DFT results

Compound; Symmetry; System; Functional; Remark; net magnetic moment of the simulation cell (spin only) [μB]; Maximum local spin moment [μB]
ZrSi5N8; I-4; neutral N-site vacancy (next to 2 Si), 28-site supercell; DFT (LDA); doubtful: the moment doesn't fit the electron count, so bands are partly filled on this k-mesh; 0.828; 0.122